{"formula": "Zr2Ni2Pd2InAl", "sg": "P-4m2", "xc": "DFT (r2SCAN)", "formation energy from the elements [eV per atom]": -0.63}
{"formula": "AcInSn2Br8", "sg": "P-1, no. 2", "xc": "r²SCAN+rVV10", "V_zz(In) [×10²¹ V/m²]": -2.98, "asymmetry parameter η of the In EFG tensor": 0.50, "In quadrupolar coupling constant C_Q (absolute value) [MHz]": 55.6, "max. NQR freq. (In) [MHz]": 9.08, "V_zz(Ac) [×10²¹ V/m²]": -8.99, "asymmetry parameter η of the Ac EFG tensor": 0.18}
{"formula": "Ag4AuSn", "sg": "Amm2, no. 38", "xc": "DFT (r2SCAN)", "Drude plasma frequency [eV]": 6.41, "rms band velocity at the Fermi level [×10⁵ m/s]": 10.7, "product of resistivity and mean free path [×10⁻¹⁶ Ω m²]": 13.5, "ω_p,min [eV]": 5.70, "ħω_p (max) [eV]": 6.97, "resistivity–mean free path product along the best axis [×10⁻¹⁶ Ω m²]": 11.3}
{"formula": "Zn2PdO4", "sg": "Imma, no. 74", "xc": "DFT (r2SCAN)", "elastic tensor component C11 [GPa]": 231, "elastic tensor component C12 [GPa]": 106, "elastic tensor component C13 [GPa]": 137, "elastic tensor component C22 [GPa]": 309, "elastic tensor component C23 [GPa]": 140, "elastic tensor component C33 [GPa]": 220}
{"formula": "CaZnP", "sg": "C2/m, no. 12", "xc": "r²SCAN shifted to the HSE06 gap", "theoretical E_onset − E_g [eV]": 0.37, "E_onset (direct absorption, α = 10/μm) [eV]": 2.27, "α_dir(589 nm) [per μm]": 3.1, "ideal solar cell efficiency for a 0.5 μm thick absorber with direct absorption only [%]": 22.6}
{"formula": "Cs3UCl6", "sg": "P21/c", "xc": "r²SCAN+U", "saturation magnetization [T]": 0.087}
{"formula": "Sc2Nb4Zn3C3", "sg": "C2/c, no. 15", "xc": "DFT (r2SCAN)", "nearest-neighbour Nb–C distance [Å]": 2.13, "nearest-neighbour Sc–C distance [Å]": 2.33, "nearest-neighbour Zn–Zn distance [Å]": 2.75}
{"formula": "Li8PbO6", "sg": "R-3, no. 148", "xc": "hybrid DFT (HSE06)", "theoretical band-gap energy [eV]": 4.09}
{"formula": "Bi3AsS6", "sg": "Cmc21", "xc": "r²SCAN+rVV10", "E_hull [meV/atom]": 89, "cohesive energy of the solid [eV per atom]": 3.21, "D_calc [g/cm3]": 5.82, "energy of formation including the spin-orbit interaction [eV per atom]": -0.196}
{"formula": "Mg2PtSi2", "sg": "P4/mbm, no. 127", "xc": "DFT (r2SCAN)", "density of states at the Fermi level with spin-orbit coupling [per eV per atom]": 0.29, "cohesive energy per atom with spin-orbit coupling (SOC) [eV per atom]": 4.07}
{"formula": "La3ScAl2O9", "sg": "P-3m1, no. 164", "xc": "DFT (r2SCAN)", "energy offset between the first and second valence bands [eV]": 0.00}
{"formula": "C19H13Cl2NO2S", "sg": "P-1", "xc": "r²SCAN+rVV10 shifted to the HSE06 gap", "refractive index for 589 nm light polarised at an angle of 31° to the a-axis": 1.69, "refractive index for 589 nm light polarised at an angle of 35° to the b-axis": 1.84, "refractive index n for 589 nm light polarised almost normal to the a–b plane": 1.93}
{"formula": "Ba3WO6", "sg": "Fm-3m, no. 225", "xc": "DFT (r2SCAN)", "V/N [Å3/atom]": 17.3}
{"formula": "Sc2FeSn2", "sg": "C2/m, no. 12", "xc": "DFT (r2SCAN)", "resistivity × MFP, worst axis [×10⁻¹⁶ Ω m²]": 127}
{"formula": "RbNdIn2I6", "sg": "R3", "xc": "r²SCAN+rVV10", "electron effective mass in the ab plane [m0]": 3.9, "electron mass parallel to the c-axis [m0]": 2.4}
{"formula": "BaTiSe2S", "sg": "P4/mmm, no. 123", "xc": "r²SCAN+rVV10", "number of electrons in occupied 5p states per Ba atom": 6.0, "occupied Ba 5p band center relative to the Fermi level [eV]": -13.00, "number of electrons in occupied 3d states per Ti atom": 2.7, "occupied Ti 3d band center relative to the Fermi level [eV]": -3.29, "number of electrons in occupied 4p states per Se atom": 4.9, "occupied Se 4p band center relative to the Fermi level [eV]": -2.59}